Computed values

We ran r2SCAN meta-GGA on VLaOS$_2$ in Pnma, orthorhombic and found that its crystal density is 5.07 g/cm³, its energy relative to the most stable decomposition products is -3 meV/atom and its energy of cohesion is 5.84 eV/atom.
When HfMn3Rh3Pd in R-3m is calculated with r2SCAN meta-GGA, the crystal density is 10.44 g/cm³, the energy relative to the most stable decomposition products is 35 meV/atom, the energy of cohesion is 5.19 eV/atom and the total density of states (TDOS) at E$_F$ is 0.21 per eV per atom.
We ran r2SCAN meta-GGA on CdTbCsTe$_3$ in Cmcm, orthorhombic and found that its crystal density is 5.66 g/cm³ and its energy relative to the most stable decomposition products is -18 meV/atom. When it is measured, the density is 5.883 g/cm³ (orthorhombic, X-ray density).
When Ti3W15In2 in P4/mmm is calculated with r2SCAN meta-GGA, the crystal density is 15.77 g/cm³, the energy relative to the most stable decomposition products is 8 meV/atom, the energy of cohesion is 6.97 eV/atom and the total density of states (TDOS) at E$_F$ is 0.46 per eV per atom.
When In$_3$Pd$_4$Tb in Im$\bar{3}$m, cubic is calculated with DFT (PBE), the crystal density is 10.13 g/cm³, the energy relative to the most stable decomposition products is 68 meV/atom and the total density of states (TDOS) at E$_F$ is 0.48 per eV per atom.
We ran r2SCAN meta-GGA on Si2ON2 in C2/c (no spin) and found that its crystal density is 4.15 g/cm³ and its energy of cohesion is 5.80 eV/atom. In the lab, Si2ON2 (sinoite, Cmc21) shows a density of 2.84 g/cm³ (calculated from X-ray cell).
We ran r2SCAN meta-GGA on V$_2$YFrO$_7$ in R3m, rhombohedral and found that its crystal density is 3.95 g/cm³ and its energy relative to the most stable decomposition products is 31 meV/atom.
When KGdCu2As2 in P-3m1 is calculated with r2SCAN meta-GGA, the crystal density is 5.96 g/cm³, the energy relative to the most stable decomposition products is -14 meV/atom, the energy of cohesion is 3.86 eV/atom and the total density of states (TDOS) at E$_F$ is 0.12 per eV per atom.
When UCd$_2$F$_7$ in I4/mmm, tetragonal is calculated with r2SCAN meta-GGA, the crystal density is 7.82 g/cm³, the energy of cohesion is 4.44 eV/atom and the total density of states (TDOS) at E$_F$ is 0.15 per eV per atom.
When CeBC3 in Cmmm is calculated with DFT (PBE), the crystal density is 5.88 g/cm³, the energy relative to the most stable decomposition products is 164 meV/atom, the energy of cohesion is 6.96 eV/atom and the total density of states (TDOS) at E$_F$ is 0.83 per eV per atom.
When CaMnCo3B4 in P-1 is calculated with r2SCAN meta-GGA, the crystal density is 5.65 g/cm³, the energy relative to the most stable decomposition products is 17 meV/atom, the energy of cohesion is 5.24 eV/atom and the total density of states (TDOS) at E$_F$ is 0.25 per eV per atom.
We ran r2SCAN meta-GGA on Eu3BrCl5 in P3m1 and found that its crystal density is 4.56 g/cm³, its energy relative to the most stable decomposition products is 26 meV/atom and its energy of cohesion is 4.26 eV/atom.
When GaInRu in Fdd2, orthorhombic is calculated with r2SCAN meta-GGA, the crystal density is 9.71 g/cm³, the energy relative to the most stable decomposition products is 156 meV/atom and the energy of cohesion is 4.01 eV/atom.
When MnNa$_2$SiSe$_4$ in I$\bar{4}$, tetragonal is calculated with r2SCAN meta-GGA, the crystal density is 3.48 g/cm³ and the energy of cohesion is 3.50 eV/atom.
When MoAgCs$_2$Cl$_6$ in Fm$\bar{3}$m, cubic is calculated with DFT (PBE), the crystal density is 3.91 g/cm³, the energy relative to the most stable decomposition products is 49 meV/atom and the energy of cohesion is 3.19 eV/atom.
We ran r2SCAN+U on MnNaPO$_4$ in R$\bar{3}$, rhombohedral and found that its crystal density is 3.11 g/cm³. Experiment gives MnNaPO4 (natrophilite, Pnma) a density of 3.41 g/cm³ (single crystal).
When Zn$_2$IrNiGe in P3m1, trigonal is calculated with r2SCAN meta-GGA, the crystal density is 10.28 g/cm³, the energy relative to the most stable decomposition products is 114 meV/atom, the energy of cohesion is 3.90 eV/atom and the total density of states (TDOS) at E$_F$ is 0.51 per eV per atom.
When GdCuSb2 in P4/nmm is calculated with r2SCAN meta-GGA, the crystal density is 8.33 g/cm³, the energy relative to the most stable decomposition products is -7 meV/atom, the energy of cohesion is 3.95 eV/atom and the total density of states (TDOS) at E$_F$ is 0.31 per eV per atom.
We ran r2SCAN meta-GGA on Sn$_4$P$_3$ in R$\bar{3}$m, rhombohedral and found that its crystal density is 5.78 g/cm³, its energy of cohesion is 3.32 eV/atom and its total density of states (TDOS) at E$_F$ is 0.24 per eV per atom. As measured, Sn4P3 (R-3m) has a density of 5.87 g/cm³ (As3Sn4 type, X-ray diffraction).
We ran r2SCAN meta-GGA on RhLaP in I4$_1$md, tetragonal and found that its crystal density is 7.35 g/cm³, its energy relative to the most stable decomposition products is -21 meV/atom, its energy of cohesion is 5.65 eV/atom and its total density of states (TDOS) at E$_F$ is 0.53 per eV per atom.
When W$_3$As$_2$O$_{12}$ in P31m, trigonal is calculated with DFT (PBE), the crystal density is 5.42 g/cm³, the energy relative to the most stable decomposition products is 23 meV/atom and the energy of cohesion is 5.90 eV/atom.
When CoTc2O8 in C2/c is calculated with r2SCAN meta-GGA, the crystal density is 3.97 g/cm³, the energy relative to the most stable decomposition products is 11 meV/atom and the energy of cohesion is 5.08 eV/atom.
When BiZrMg in P4/nmm, tetragonal is calculated with DFT (PBE), the crystal density is 7.24 g/cm³, the energy relative to the most stable decomposition products is -106 meV/atom, the energy of cohesion is 3.78 eV/atom and the total density of states (TDOS) at E$_F$ is 0.27 per eV per atom.
We ran r2SCAN meta-GGA on CdSb in P21/c and found that its crystal density is 6.21 g/cm³, its energy relative to the most stable decomposition products is 23 meV/atom and its energy of cohesion is 1.89 eV/atom. Experimentally, CdSb (orthorhombic, Pbca) has a density of 6.92 g/cm³.